Simulation summary

compound & space group & case & theory & remark & isotropic HFCC of ²⁹Si [MHz] & A_dip(²⁹Si) (A∥ = A_iso + 2A_dip) [MHz] \\
\hline
4H-SiC & P63mc & interstitial Ru, 4H polytype, charge -1, spin 1/2, about C1 symmetry, nucleus: Si with 4 C at 1.86 to 2.01 Å and 1 Ru at 2.28 Å, 2.28 Å from the atom with the most spin & DD-PBE0 on HSE06 geometries & the isotropic part lacks core polarization & 13.3 & -0.63 \\
Si-I & - & Ti interstitial (Ti(i)), charge 0, spin 1, about C3v symmetry, nucleus: Si with 4 Si at 2.34 to 2.35 Å, 4.52 Å from the atom with the most spin, mean of 6 alike & HSE06 & the ground state is unsure; the isotropic part lacks core polarization & -5.10 & -0.18 \\
HfSiO4 & I41/amd & Sb on Hf's site, charge -2, spin 1/2, about D2d symmetry, nucleus: Si with 4 O at 1.61 to 1.65 Å, 3.03 Å from the atom with the most spin, mean of 2 alike & PBEsol on HSE06 geometries & this charge is never the stable one; the isotropic part lacks core polarization & -5.21 & -0.51 \\
β-Si3N4 & - & Pd-for-Si substitution (Pd(Si)), charge 0, spin 1, about C1 symmetry, nucleus: Si with 4 N at 1.71 to 1.75 Å, 2.89 Å from the atom with the most spin & PBEsol on HSE06 geometries & the ground state is unsure; the isotropic part lacks core polarization & 4.74 & -0.46 \\